Simulation summary

VCu3Ru5 (space group Imm2) was studied in HSE06 (remark: doubtful: it includes the strain energy of another functional's geometry), where its mixing energy relative to VRu8 and VCu8 in the I4/mmm structure equals 50.78 meV atom⁻¹.

Within r²SCAN, Hf substituting for Pu in PuH3 (space group P63/mmc) (1 in 6) (remark: not the ground state) is found to have an energy of substitution of 1.00 eV.

V6Cr4MoIn (space group Immm) was studied in r2SCAN+rVV10, where its calculated band-gap energy equals 0.00 eV.

Within HSE06, a neutral Ta-on-Rh antisite (next to 12 Rh) in TaRh7 (space group Fm-3m) (32-atom cell, Rh-rich) (remark: doubtful: it includes the strain energy of another functional's geometry) is found to have a ΔE_f of -0.24 eV.

A Pb-for-Mg substitution in magnesium carbide MgC2 (space group P42/mnm) (1 out of 16) was studied in LDA (remark: doubtful: it includes the strain energy of another functional's geometry), where its energy of substitution equals 4.14 eV.

A neutral P-on-Sb antisite (site 1 of 2) in Al5P2Sb3 (space group Imm2) (30-atom cell, from the pure elements) was studied in PBEsol, where its ΔE_f equals -0.78 eV.

A Sn-for-Sb substitution in calcium nickel antimonide Ca6NiSb2 (space group P-62m) (1 out of 12) was studied in r2SCAN+SOC, where its density of electronic states g(E) within roughly 0.4 eV on either side of the Fermi level equals 0.574 states/eV per atom.

intermetallic Co3Ni (space group Pmmn) was studied in HSE12s (remark: doubtful: the cells may be in different spin or electronic states, so their differences needn't come from the stated change), where its net magnetization equals 1.76 Bohr magnetons per atom.

Within AM05, intermetallic Ta3WCu4Al4 (space group Cm) is found to have a density of electronic states g(E) within roughly 0.4 eV on either side of the Fermi level of 0.430 states/eV per atom.

Within r²SCAN, ordered Sr0.7Ca0.3 (100) (space group P-1) (film thickness 11.1 Å) (remark: doubtful) is found to have a density of electronic states g(E) within roughly 0.2 eV on either side of the Fermi level of 1.362 states/eV per atom.

Within HSE06, Zn2Cd3S3Te2 (010) (space group Cm) (film thickness 4.2 Å) is found to have a surface formation energy of 0.23 J/m^2.

A P-for-B substitution in Pd6Ba2BAs (space group R-3m) (1 out of 4) was studied in HSE06, where its energy of substitution equals -1.45 eV.